First-principles data

| formula | symmetry | case | theory | remark | energy of substitution [eV] |
|---|---|---|---|---|---|
| intermetallic Y6RuIn2 | #157 | Gd-on-Y substitution (14-fold site), 1-in-18 replacement | hybrid DFT (HSE06) | doubtful: it includes the strain energy of another functional's geometry | 0.14 |
| GaSF | - | Cd-on-Ga substitution in a sheet, 1-in-12 replacement | BLYP | doubtful: it includes the strain energy of another functional's geometry | 2.54 |
| Ba2TiNbO6 (barium titanium niobium oxide) | #225 | Pt-on-Ti substitution, 1-in-4 replacement | PET-OMat-S (machine-learned potential) | - | 7.65 |
| Ca2CoCuN2 (calcium cobalt copper nitride) | #47 | Ir-on-Co substitution, 1-in-4 replacement | r²SCAN+rVV10 | doubtful: it includes the strain energy of another functional's geometry | 0.13 |
| Al6Ge5 | R-3c | Ni substituting for Al, 1 in 24 | hybrid DFT (HSE06) | - | 1.03 |
| Zr2PdNiCu2In2 | P-4m2 | Cd substituting for Cu (site 2 of 2), 1 in 8 | hybrid DFT (HSE06) | - | 0.42 |
| Sr2Ir2GaGe (strontium iridium gallium germanide) | #99 | Zn-on-Ge substitution, 1-in-4 replacement | DFT (LDA) | doubtful: it includes the strain energy of another functional's geometry | 1.31 |
| intermetallic Au5Ag | #187 | Pt-on-Ag substitution, 1-in-4 replacement | rSCAN | doubtful: it includes the strain energy of another functional's geometry | 0.18 |
| kesterite-type Cu2ZnGeTe4 | - | Rh-on-Cu substitution (site 2 of 2), 1-in-8 replacement | MACE-MPA-0 (machine-learned potential) | - | 0.44 |
| ε-FeSi | P213 | Ir substituting for Fe, 1 in 16 | DFT (LDA) | doubtful: it includes the strain energy of another functional's geometry | 0.98 |
| Sn2AsTe | #160 | Al-on-As substitution, 1-in-7 replacement | DFT-PBEsol | - | 0.63 |
| BeGePAs | #9 | Sb-on-P substitution, 1-in-8 replacement | MS0 | doubtful: it includes the strain energy of another functional's geometry | 1.25 |
| Mg2ScTaO6 (magnesium scandium tantalum oxide) | #146 | Zr-on-Sc substitution, 1-in-4 replacement | PET-OMat-S+D3(BJ) (machine-learned potential) | - | 0.34 |
| AlB2-type TiB2 | P6/mmm | S substituting for B, 1 in 16 | TPSS | doubtful: it includes the strain energy of another functional's geometry | 4.52 |
| Ge3Si | #51 | As-on-Ge substitution (site 1 of 3), 1-in-24 replacement | hybrid DFT (HSE06) | - | 0.74 |
| SrCa5S6 | C2/m | Se substituting for S (site 1 of 2), 1 in 18 | DFT-PBEsol | - | 0.41 |
| GeBi4Te7 | #164 | Rh-on-Bi substitution (site 2 of 2), 1-in-16 replacement | r²SCAN+rVV10 | - | 0.52 |
| Bi3Te2S | #164 | Co-on-Bi substitution (next to 6 Te), 1-in-18 replacement | mBEEF | doubtful: it includes the strain energy of another functional's geometry | 0.90 |
| ilmenite-type ZnGeO3 | - | Cr-on-Zn substitution, 1-in-8 replacement | r²SCAN+rVV10 | - | 0.38 |
| intermetallic LaYAgAl | #99 | In-on-Al substitution, 1-in-8 replacement | DFT-PBEsol | - | -0.23 |
| CuBi4Te7 (copper bismuth telluride) | #164 | Ti-on-Bi substitution (site 2 of 2), 1-in-12 replacement | PET-OMat-S (machine-learned potential) | doubtful: it includes the strain energy of another functional's geometry | -0.88 |
| ScCu2InO4 (scandium copper indium oxide) | #12 | Ni-on-Cu substitution (site 2 of 3), 1-in-8 replacement | DFT-PBEsol | - | 0.93 |
| LiAlSi2O6 | #21 | S-on-O substitution (3-fold site), 1-in-18 replacement | SCAN | doubtful: it includes the strain energy of another functional's geometry | 4.14 |
| intermetallic Pt3Al | #127 | Zr-on-Al substitution, 1-in-8 replacement | hybrid DFT (HSE06) | - | -1.25 |
| intermetallic TaPt9Ga2 | #123 | Si-on-Ga substitution, 1-in-8 replacement | DFT (r2SCAN) | - | 0.47 |
| EuH2C2O6 | #38 | B-on-C substitution (site 1 of 3), 1-in-8 replacement | PET-OMat-S+D3(BJ) (machine-learned potential) | - | -1.72 |
| beta-Ga2Se3 | - | Ti-on-Ga substitution (site 2 of 2), 1-in-12 replacement | PET-OMat-S+D3(BJ) (machine-learned potential) | - | -0.29 |
| Sr2Ag4Zn3In | C222 | Cu substituting for Zn (8-fold site), 1 in 9 | DFT (r2SCAN) | - | 0.46 |
| Ag2CdSnS4 (silver cadmium tin sulfide) | #31 | Pb-on-Ag substitution, 1-in-8 replacement | DFT (r2SCAN) | - | 0.65 |
| intermetallic ScNiCu | #107 | Mn-on-Cu substitution, 1-in-9 replacement | r²SCAN+rVV10 | - | 0.14 |
| RuP3 | P-1 | Te substituting for P (site 4 of 6), 1 in 36 | r²SCAN+D3(BJ)-ATM | - | 3.10 |
| Ge3Si3C4 | #44 | In-on-Ge substitution (site 1 of 3), 1-in-15 replacement | PET-OMat-S (machine-learned potential) | - | 0.63 |